{"formula": "molybdenite (molybdenum(IV) sulfide)", "sg": "P6_3/mmc", "case": "interstitial tungsten atom (W_i), under the most favourable growth conditions for the dopant, Δμ_W = 0 eV relative to the elemental phase", "xc": "r²SCAN+rVV10 with HSE06 band edges", "remark": "a lower state may be missing; not checked against measurements", "E_form at the VBM (q = +3) [eV]": 3.19, "E_form at the VBM (q = +2) [eV]": 3.54, "E_form at the VBM (q = +1) [eV]": 4.22, "E_form at the VBM (q = 0) [eV]": 5.25, "E_form at the VBM (q = -1) [eV]": 6.34, "E_form at the VBM (q = -2) [eV]": 7.68}
{"formula": "cubic yttrium(III) oxide", "case": "magnesium dopant on an yttrium site (Mg_Y), substituting at Wyckoff site 24d with 6 O around it at a mean 2.28 Å, best-case growth environment for doping, Mg and Y chemical potentials -4.85 and -8.04 eV versus their elemental reservoirs", "xc": "r²SCAN with HSE06 band edges", "remark": "not checked against measurements", "E_form at the VBM (q = +1) [eV]": 1.51, "E_form at the VBM (q = -1) [eV]": 3.67, "formation energy for EF in the middle of the band gap [eV]": 0.84}
{"formula": "hexagonal lanthanum(III) oxide", "sg": "P-3m1", "case": "interstitial nitrogen atom (N_i), under the most favourable growth conditions for the dopant, Δμ_N = -1.03 eV relative to the elemental phase", "xc": "r²SCAN with HSE06 band edges", "remark": "a lower state may be missing; not checked against measurements", "E_form at the VBM (q = +3) [eV]": -0.30, "E_form at the VBM (q = +2) [eV]": 0.83, "E_form at the VBM (q = +1) [eV]": 2.44, "E_form at the VBM (q = 0) [eV]": 4.62, "E_form at the VBM (q = -1) [eV]": 7.08, "E_form at the VBM (q = -2) [eV]": 10.82}
{"formula": "zinc-blende cadmium(II) sulfide", "sg": "F-43m", "case": "interstitial silicon atom (Si_i), under the most favourable growth conditions for the dopant, Δμ_Si = 0 eV relative to the elemental phase", "xc": "r²SCAN with HSE06 band edges", "remark": "a lower state may be missing; an unsure finite-size correction; not checked against measurements", "E_form at the VBM (q = +3) [eV]": -0.48}
{"formula": "yttrium aluminum garnet (Y3Al5O12)", "case": "silicon dopant on an oxygen site (Si_O), best-case growth conditions for incorporation, μ_Si = -0.02 eV and μ_O = -5.45 eV with the elemental standard states as zero", "xc": "r²SCAN with HSE06 band edges", "remark": "not checked against measurements", "E_form at the VBM (q = +2) [eV]": -2.55, "E_form at the VBM (q = +1) [eV]": 1.96, "E_form at the VBM (q = 0) [eV]": 6.38, "E_form at the VBM (q = -1) [eV]": 11.60, "E_form at the VBM (q = -2) [eV]": 17.02}
{"formula": "cubic zinc telluride", "case": "titanium dopant on a zinc site (Ti_Zn), best-case growth conditions for incorporation, μ_Ti = -0.75 eV and μ_Zn = -0.08 eV with the elemental standard states as zero", "xc": "r²SCAN+rVV10 with HSE06 band edges", "remark": "the defect may not keep this charge in a larger cell; not checked against measurements", "E_form at the VBM (q = -2) [eV]": 6.49}
{"formula": "bixbyite indium sesquioxide", "sg": "Ia-3", "case": "interstitial potassium atom (K_i), under the most favourable growth conditions for the dopant, Δμ_K = -1.11 eV relative to the elemental phase", "xc": "r²SCAN with HSE06 band edges + a hydrogenic model with r²SCAN's band mass", "remark": "a lower state may be missing; not checked against measurements", "E_form at the VBM (q = 0) [eV]": 3.72}
{"formula": "alpha-calcium fluoride", "case": "antimony dopant on a calcium site (Sb_Ca), best-case growth conditions for incorporation, μ_Sb = 0 eV and μ_Ca = -6.09 eV with the elemental standard states as zero", "xc": "r²SCAN with HSE06 band edges", "remark": "an unsure finite-size correction; not checked against measurements", "E_form at the VBM (q = -3) [eV]": 24.58}
{"formula": "cubic boron arsenide", "case": "indium dopant on a boron site (In_B), best-case growth conditions for incorporation, μ_In = -0.78 eV and μ_B = -0.24 eV with the elemental standard states as zero", "xc": "r²SCAN with HSE06 band edges", "remark": "not converged with the cell's size; not checked against measurements", "E_form at the VBM (q = 0) [eV]": 3.58, "formation energy for EF in the middle of the band gap [eV]": 3.58}
{"formula": "zinc-blende GaP", "sg": "F-43m", "case": "interstitial As, in the growth that favours it most, with chemical potentials relative to the elements of 0 eV for As", "xc": "r²SCAN with HSE06 band edges", "remark": "a lower state may be missing; an unsure finite-size correction; not checked against measurements", "E_form at the VBM (q = +3) [eV]": 3.28}
{"formula": "baddeleyite (zirconium oxide)", "case": "silicon dopant on an oxygen site (Si_O), Wyckoff 4e, first shell of 3 Zr + 1 O, mean neighbour distance 2.21 Å, at the chemical-potential limit most favourable to the defect (Si: -0.02 eV, O: -4.64 eV, zero = pure element)", "xc": "r²SCAN with HSE06 band edges", "remark": "not checked against measurements", "E_form at the VBM (q = +3) [eV]": -6.26, "E_form at the VBM (q = +2) [eV]": -3.38, "E_form at the VBM (q = +1) [eV]": 0.93, "E_form at the VBM (q = 0) [eV]": 4.97, "E_form at the VBM (q = -1) [eV]": 9.68, "E_form at the VBM (q = -2) [eV]": 13.99}
{"formula": "c-boron nitride", "case": "interstitial ruthenium atom (Ru_i), under the most favourable growth conditions for the dopant, Δμ_Ru = 0 eV relative to the elemental phase", "xc": "r²SCAN with HSE06 band edges", "remark": "a lower state may be missing; not checked against measurements", "E_form at the VBM (q = +1) [eV]": 15.39}